Simulation summary

At the GLLB-SC level, Ca<sub>3</sub>In<sub>2</sub>As<sub>4</sub> [Pnnm] ((010) plane strained biaxially by +3%) shows a calculated band-gap energy of 0.6 eV. According to DFT (LDA), GaAlO<sub>3</sub> [R32] (remark: doubtful: it includes the strain energy of another functional's geometry) has a formation energy of -2.7 eV per atom. At the DFT (LDA) level, As2Cl2SbV [No. 156] shows an electronic DOS in a window of about ±0.2 eV centered on the Fermi energy of 0.563 states/eV per atom, a spin polarization ratio near the Fermi energy of -21.25 % and a max. atomic spin moment m<sub>s</sub> of 0.537 μ_B. At the DFT (LDA) level, CuSnO<sub>2</sub> [P4mm] (with the lattice vectors of CdSnO<sub>2</sub>) shows an electronic DOS in a window of about ±0.2 eV centered on the Fermi energy of 0.435 states/eV per atom and a mean Fermi speed of 3.174 10⁵ m/s. At the vdW-DF-cx level, TaW<sub>2</sub>SnSe<sub>3</sub>S<sub>5</sub> [P3m1] ((0001) plane strained biaxially by +2.4%) shows a calculated band-gap energy of 0.0 eV. At the DFT-PBEsol level, LaInN<sub>2</sub> [P4/mmm] (under an applied pressure of 6 GPa) shows an average volume per atom of 15 Å^3/atom. According to WC, MnFe2 [P-3m1] (-0.75% biaxial strain in the (0001) plane) has a magnetization M of 1.7 Bohr magnetons per atom. According to r2SCAN+rVV10, a 2D slab of tungsten diselenide (WSe<sub>2</sub>) (in-plane strain: +1%, biaxial) has an E<sub>vac</sub> − E<sub>CBM</sub> of 3.8 eV. At the MACE-MPA-0 (machine-learned potential) level, Ru<sub>3</sub>IrO<sub>8</sub> [P2/m] shows a bulk modulus of 238 GPa. According to DFT-PBE, InAlSb<sub>2</sub> [P3m1] ((0001) plane strained biaxially by +2.4%) has an energy difference ΔE with respect to the unstrained lattice of 10.81 meV per atom and a mean in-plane stress σ<sub>∥</sub> (positive = tensile) of 2.082 GPa. At the DFT-PBE level, Ga<sub>3</sub>InBi<sub>4</sub> [Cm] (remark: doubtful) shows an electronic DOS in a window of about ±0.2 eV centered on the Fermi energy of 0.084 states/eV per atom. According to EAM (force field), NiAgCu<sub>2</sub> [P-3m1] (remark: without LO-TO splitting) has a highest-frequency Γ mode without LO–TO splitting of 263 cm-1. At the MACE-MPA-0 (machine-learned potential) level, Na2AgSn [P63/mmc] shows a frequency of the lowest Γ-point optical mode (negative values denote imaginary frequencies) of 34.50 cm-1. At the DFT (LDA) level, D023 Pd<sub>3</sub>In (remark: doubtful) shows an electronic DOS in a window of about ±0.2 eV centered on the Fermi energy of 0.367 states/eV per atom. At the GFN1-xTB (tight binding) level, WMoS<sub>2</sub>Se<sub>2</sub> [Pm] ((001) plane strained biaxially by -1.5%) shows a m<sub>h</sub>* (harmonic average over directions) of 0.740 m₀, an energy difference ΔE with respect to the unstrained lattice of 5.120 meV per atom and a mean in-plane stress σ<sub>∥</sub> (positive = tensile) of -3.086 GPa. At the DFT-PBEsol level, Pb<sub>2</sub>GeS<sub>3</sub> [P-3m1] ((0001) plane strained biaxially by +1.2%) shows an average volume per atom of 24 Å^3/atom.